DFT-HSE06 predicts that Hg substituting for Ga in Ca4Ag2InGa in R-3m (1 in 4) has a substitution energy of -0.34 eV.
DFT-HSE06 gives the La_{Y} defect in Cu2Rh3Y in P6/mmm (1 in 6) a substitution energy of -0.19 eV.
PET-OMat-S (machine-learned potential) predicts that the Si_{Sb} defect in A15 V3Sb (1 in 8) has a substitution energy of -0.97 eV.
DFT-r2SCAN gives the Sb_{Pb} defect (site 2 of 4) in SnPb4Se4Te in Cm (1 in 12) a substitution energy of 1.82 eV.
MACE-MPA-0 (machine-learned potential) predicts that the Mn_{Ni} defect (next to 1 Ge, 3 Ni, 6 Ru and 4 Si) in Ni5Ru2Ge2Si2 in P3m1 (1 in 15) has a substitution energy of 0.08 eV.
DFT-HSE06 gives the Pb_{Ti} defect (6-fold site) in α-AlTi3C2 (1 in 24) (remark: doubtful: it includes the strain energy of another functional's geometry) a substitution energy of 9.16 eV.
r2SCAN+D4 predicts that C substituting for N in NaBa4B3N6 in Im-3m (1 in 12) has a substitution energy of 3.98 eV.
r2SCAN+SOC predicts that Ru substituting for Ta (7-fold site) in Ta3B4 in Immm (1 in 15) (remark: doubtful: it includes the strain energy of another functional's geometry) has a substitution energy of 1.74 eV.
DFT-HSE06 gives the In_{Ge} defect in GaMnGe in P4/nmm (1 in 8) a substitution energy of 0.29 eV.
DFT-r2SCAN gives the Mn_{Cu} defect in InCuSiTe4 in I-4 (1 in 5) (remark: doubtful) a substitution energy of 0.22 eV.
optPBE-vdW predicts that the Hg_{Zn} defect (site 1 of 5) in Zn5MgSeTe5 in P1 (1 in 10) (remark: doubtful: it includes the strain energy of another functional's geometry) has a substitution energy of 0.96 eV.
r2SCAN+D3(BJ)-ATM predicts that the Li_{Zn} defect (site 3 of 3) in Zn6Sr5 in C2/m (1 in 18) has a substitution energy of 0.55 eV.
MS1 gives the Sb_{Te} defect (site 7 of 8) in Mo2WNbTe8 in Pm (1 in 32) (remark: doubtful: it includes the strain energy of another functional's geometry) a substitution energy of 0.58 eV.
rVV10 gives the P_{N} defect (3-fold site) in h-W2N3 (1 in 24) a substitution energy of -0.15 eV.
PET-OMat-S (machine-learned potential) gives the Ni_{Au} defect (next to 5 Au, 4 Sc and 1 V) in Au4VSc in P4/mmm (1 in 16) a substitution energy of 0.54 eV.
DFT-PBEsol gives In substituting for Nb in NbS in P-3m1 (1 in 18) a substitution energy of 3.19 eV.
vdW-DF2 gives the B_{Ge} defect in chalcopyrite ZnGeAs2 (1 in 8) (remark: doubtful: it includes the strain energy of another functional's geometry) a substitution energy of 1.10 eV.
DFT (LDA) gives the Zn_{In} defect (4-fold site) in In5CaO8 in F-43m (1 in 20) (remark: doubtful: it includes the strain energy of another functional's geometry) a substitution energy of -0.49 eV.
DFT-r2SCAN gives the Sb_{Sn} defect in SnC in R-3m (1 in 14) a substitution energy of 1.22 eV.
DFT (LDA) predicts that Se substituting for As (site 3 of 4) in Ga6Al2As7Sb in Pmm2 (1 in 14) (remark: doubtful: it includes the strain energy of another functional's geometry) has a substitution energy of 0.39 eV.
DFT-r2SCAN gives the W_{Ti} defect in AlNbTiC in P-3m1 (1 in 8) (remark: doubtful) a substitution energy of 0.91 eV.
DFT-r2SCAN predicts that the Ni_{Al} defect in Al2ZnY3 in P4/mmm (1 in 8) has a substitution energy of 0.56 eV.
PET-OMat-S (machine-learned potential) gives Se substituting for P in In3GaPSb3 in R3m (1 in 4) a substitution energy of -0.64 eV.
DFT-r2SCAN gives the Ir_{Co} defect (next to 4 Al and 4 Co) in AlCo3 in Fm-3m (1 in 24) a substitution energy of -0.41 eV.